Computed values

r²SCAN ΔSCF run on zinc-blende InP in F-43m, Sn on In's site next to a vacancy of In, charge -2, atom: Sn with 4 P at 2.49 to 2.55 Å, part of the defect (remark: such values missed their lab check, which had only other elements; one k-point can split like atoms by about 0.3 eV) finished: Sn 3d BE shift referenced to the tin-on-indium defect with charge +1 = -0.88 eV, initial-state term of ΔEB(Sn 3d) (reference: Sn on the In site, defect charge +1) = -0.88 eV, final-state screening term in ΔEB(Sn 3d) relative to Sn_In(q = +1) = 0.00 eV
RPBE run on Th diffusion along the coincidence interface of Ir(111) with TiN(001), domain-matched at 16:11 surface unit cells, 4.3° twist, TiN carrying strains of 3.6% and 0.3% (remark: the same calculation in r2SCAN missed its lab check; an idealized interface) finished: ΔE_sub of Th relative to the most stable Th state there = 0.00 eV, E(Th_Ir + V_Ir pair) − E(most stable Th state there) = 0.27 eV
HISS run on a-Sn-Zn-O (Sn:Zn = 1:1) containing an H_i defect, averaged across sites, EF at the CBM, relative to half the H2 energy (remark: a learned potential made the glass; not checked against measurements; some of its traps are shallow in r2SCAN, and may ionise in a larger cell) finished: defect formation energy, q = -1 = 0.12 eV
DFT-r2SCAN run on HfZrO4 in Pc, La on Hf's site next to N on O's site, polar orthorhombic phase, Hf and Zr in alternate (001) planes, charge 0, on the O site with 2 Hf at 2.12 to 2.24 Å and 2 Zr at 2.15 to 2.26 Å finished: Bader effective charge of an individual O atom at a distance of 2.3 Å from the defect center = -1.33 e, Bader effective charge of an individual O atom at a distance of 2.4 Å from the defect center = -1.33 e, Bader effective charge of an individual Hf atom at a distance of 2.6 Å from the defect center = 2.58 e, Bader effective charge of an individual Zr atom at a distance of 2.7 Å from the defect center = 2.60 e, O Bader charge averaged over 2 atoms of the type with the lower signed value among 2 types 2.7 Å from the defect center = -1.33 e, net Bader charge of one oxygen atom located 2.7 Å from the center of the defect, for the higher-valued of 2 kinds of site there = -0.97 e
r²SCAN on HSE06 geometries run on BN in F-43m, Mg on B's site next to interstitial H, charge -1, spin 1/2, about C3v symmetry, nucleus: N with 4 B at 1.56 to 1.59 Å, 3.14 Å from the atom with the most spin, mean of 3 alike (remark: this charge is never the stable one; in a test radical the isotropic part was over 25% off the all-electron value) finished: isotropic ¹⁴N hfcc = 6.91 MHz, axial part b of the ¹⁴N hyperfine interaction (A∥ = a_iso + 2b) = 0.21 MHz
DFT-r2SCAN run on amorphous In-Ga-Zn oxide (In:Ga:Zn = 1:1:2), In atom (bonded to 5 O; to 6 O without the defect; 2.27 Å from the defect) at an O vacancy (charge +2; the missing O was bonded to 2 In, 1 Ga and 1 Zn; nearest metals In at 2.3 Å, Zn at 2.5 Å, Ga at 2.8 Å, In at 2.8 Å and Ga at 3.0 Å) (remark: not checked against measurements; a learned potential made the glass; without the cell's charged background, about 0.2 eV higher per unit of positive charge; with the core hole its sign may differ) finished: initial-state chemical shift of the In 1s binding energy from its mean in the defect-free film = 0.55 eV, initial-state contribution to the In 1s binding energy shift, referenced to the same atom with no defect present = 0.67 eV
DFT-r2SCAN run on amorphous indium gallium oxide with an atomic In:Ga ratio of 3:1, O atom (bonded to 2 In and 1 Ga; 2.78 Å from the defect) at an O vacancy (charge 0; the missing O was bonded to 2 In and 1 Ga; nearest metals In at 1.9 Å, In at 2.1 Å, Ga at 2.1 Å, In at 3.4 Å and In at 3.5 Å) (remark: such values missed their lab check; a learned potential made the glass; it may ionize in a larger cell) finished: NQCC C_Q for ¹⁷O = 5.85 MHz, ηQ = 0.23
PBEsol on r²SCAN geometries run on V2N in P-31m, trigonal, Ge-on-N substitution, lowest of the nonequivalent sites, elemental-reference or zero-vacancy-energy bounds for the rich limits, equilibrium with other compounds disregarded (remark: not checked against measurements) finished: dissolution energy of Ge from bulk Ge (V-rich) = 3.23 eV, dissolution energy of Ge from bulk Ge (N-rich) = 6.60 eV
DFT-r2SCAN run on non-crystalline In–Ga–Zn oxide with [In]:[Ga]:[Zn] = 3:1:1, O atom (bonded to 2 In and 2 Ga; 3.02 Å from the defect) at an O vacancy holding one H (charge -1; as H on metal; the missing O was bonded to 2 In and 1 Ga; nearest metals In at 2.0 Å, Ga at 2.2 Å, In at 2.3 Å, In at 3.4 Å and Ga at 3.6 Å) (remark: not checked against measurements; a learned potential made the glass; metals trap two of the electrons, and in HSE06 such forms are almost never as stable as charge +1; without the cell's charged background, about 0.2 eV higher per unit of positive charge; with the core hole its sign may differ) finished: initial-state chemical shift of the O 1s binding energy from its mean in the defect-free film = 0.43 eV, initial-state contribution to the O 1s binding energy shift, referenced to the same atom with no defect present = -0.17 eV
HISS run on rutile GeO2 in P42/mnm, Pd on Ge's site, net spin 0 μB at charge 0 and 1 μB at charge -1 (remark: such values missed their lab check) finished: full width at half maximum of the emission band at 0 K for hole capture at charge -1 = 0.67 eV
PW6B95-D3(BJ)//ωB97X-D3(BJ) run on the gas-phase ligand exchange Nb(CH3)3Cl2 + SiH3N(CH3)2 → Nb(N(CH3)2)(CH3)3Cl + SiH3Cl (remark: not checked against measurements) finished: ΔH‡ (298 K, singlet path, vs. separated reactants) = 53.7 kJ/mol
DFT-r2SCAN run on non-crystalline In–Ga–Zn oxide with [In]:[Ga]:[Zn] = 10:1:1, O atom (bonded to 2 In, 1 Ga and 1 Zn; 3.13 Å from the defect) at an O vacancy holding two H (charge +2; as one H on metal and a hydroxyl; the missing O was bonded to 2 Ga and 1 Zn; nearest metals Ga at 1.8 Å, Zn at 1.9 Å, Ga at 2.8 Å, Ga at 3.2 Å and In at 3.5 Å) (remark: such values missed their lab check; a learned potential made the glass) finished: NQCC C_Q for ¹⁷O = 3.64 MHz, ηQ = 0.83